We ran r2SCAN+rVV10 + harmonic transition-state theory on rescaled r2SCAN geometries and vibrations on Ar hopping between interstitial positions in PtAl2 (platinum dialuminide) [Fm-3m] (host Pt pushed off its site and replaced by Ar in the relaxed initial state) (remark: not checked against measurements; the lowest interstitial has a host atom off its site, which may take a high barrier to reach; in the undisturbed crystal it would dissolve less, bind to vacancies much more strongly and perhaps move faster; the saddle has a very soft mode, so its vibrations are rough; one saddle of the network is mostly a move of host atoms, with an assumed prefactor; reaching this path from the most stable site may cost more) and found that its log₁₀ D (D in m²/s) at 100 °C is -30.3, its log₁₀ D (D in m²/s) at 400 °C is -19.8, its log₁₀ D (D in m²/s) at 800 °C is -14.9, its apparent activation energy of the diffusion coefficient at 400 °C is 1.75 eV and its log10 D_0 (D_0 in m²/s, T = 400 °C) is -6.8.
When an additional F atom in a-W2N (average over simulation cells, without tunneling correction) is calculated with r2SCAN + harmonic transition-state theory (remark: not checked against measurements; a cell of the glass isn't fully settled; the settled glass's own saddles weren't calculated, which makes the barrier unsure; a most stable site has a host atom moved to another place, and a lower one may have been missed; leaves out a cell with no converged saddle; for H in metallic glasses such barriers are mostly above the measured ones; a learned potential made the glass; may be off by several orders of magnitude), the log10 diffusivity (m²/s, 25 °C) is -58.7, the log10 diffusivity (m²/s, 100 °C) is -48.3 and the log10 diffusivity (m²/s, 400 °C) is -29.9.
When O migration by the interstitial mechanism in TaN [P-62m] (on the way O takes a site of N and pushes that atom out, in the slowest direction, along [001]) is calculated with r2SCAN+rVV10 + harmonic transition-state theory on rescaled r2SCAN geometries and vibrations (remark: not checked against measurements; a lower path may have been missed), the log₁₀ D (D in m²/s) at 100 °C is -73.2, the log₁₀ D (D in m²/s) at 400 °C is -42.9, the log₁₀ D (D in m²/s) at 800 °C is -28.8, the apparent activation energy of the diffusion coefficient at 400 °C is 5.04 eV and the log10 D_0 (D_0 in m²/s, T = 400 °C) is -5.2.
When Br migration by the interstitial mechanism in TiAl [P4/mmm] (in the slowest direction, within the (001) plane) is calculated with PBEsol + harmonic transition-state theory on rescaled r2SCAN geometries and vibrations (remark: not checked against measurements; run without spin, though r2SCAN would give the crystal moments; most of the impurity would be trapped at vacancies, so a measured diffusivity would be lower), the log₁₀ D (D in m²/s) at 100 °C is -29.7, the log₁₀ D (D in m²/s) at 400 °C is -19.1, the log₁₀ D (D in m²/s) at 800 °C is -14.1, the apparent activation energy of the diffusion coefficient at 400 °C is 1.76 eV and the log10 D_0 (D_0 in m²/s, T = 400 °C) is -5.9.
We ran r2SCAN + harmonic transition-state theory on an additional S atom in a-Ti35Si22N43 (average over simulation cells, without tunneling correction) (remark: not checked against measurements; a site's energy may be too low, if the glass itself settled; a most stable site has a host atom moved to another place, and a lower one may have been missed; mostly host atoms move at a saddle, so the prefactor is poor; the glass itself settled at a site, which makes this unsure; the glass itself settled at a saddle, which makes this unsure; for H in metallic glasses such barriers are mostly above the measured ones; a learned potential made the glass; may be off by several orders of magnitude) and found that its log10 diffusivity (m²/s, 25 °C) is -66.7, its log10 diffusivity (m²/s, 100 °C) is -54.7 and its log10 diffusivity (m²/s, 400 °C) is -33.5.
We ran PBEsol + harmonic transition-state theory on rescaled r2SCAN geometries and vibrations on S migration by the interstitial mechanism in TiAlN2 [I41/amd] (at rest S takes a site of N and pushes that atom out, in the fastest direction, within the (001) plane) (remark: not checked against measurements; the small cell strains the interstitial, raising its energy; the small cell strains the saddle, raising its energy; one saddle of the network is mostly a move of host atoms, with an assumed prefactor; a lower path may have been missed; most of the impurity would be trapped at vacancies, so a measured diffusivity would be lower) and found that its log₁₀ D (D in m²/s) at 100 °C is -52.1, its log₁₀ D (D in m²/s) at 400 °C is -31.9, its log₁₀ D (D in m²/s) at 800 °C is -22.5, its apparent activation energy of the diffusion coefficient at 400 °C is 3.37 eV and its log10 D_0 (D_0 in m²/s, T = 400 °C) is -6.7.
We ran PBEsol + harmonic transition-state theory on rescaled r2SCAN geometries and vibrations on He hopping between interstitial positions in NbAl3 (niobium trialuminide) [I4/mmm] (along [001], the slowest diffusion direction) (remark: not checked against measurements; one hop wasn't confirmed by a DFT saddle, so a barrier may be higher; most of the impurity would be trapped at vacancies, so a measured diffusivity would be lower) and found that its log₁₀ D (D in m²/s) at 100 °C is -21.7, its log₁₀ D (D in m²/s) at 400 °C is -14.4, its log₁₀ D (D in m²/s) at 800 °C is -11.0, its apparent activation energy of the diffusion coefficient at 400 °C is 1.20 eV and its log10 D_0 (D_0 in m²/s, T = 400 °C) is -5.4.
We ran PBEsol + harmonic transition-state theory on rescaled r2SCAN geometries and vibrations on I migration by the interstitial mechanism in IrO2 [P42/mnm] (in the slowest direction, within the (001) plane) (remark: not checked against measurements; the small cell strains the interstitial, raising its energy; in at least one functional the barrier is too small to resolve; most of the impurity would be trapped at vacancies, so a measured diffusivity would be lower; reaching this path from the most stable site may cost more) and found that its log₁₀ D (D in m²/s) at 100 °C is -22.7, its log₁₀ D (D in m²/s) at 400 °C is -15.5, its log₁₀ D (D in m²/s) at 800 °C is -12.1, its apparent activation energy of the diffusion coefficient at 400 °C is 1.20 eV and its log10 D_0 (D_0 in m²/s, T = 400 °C) is -6.5.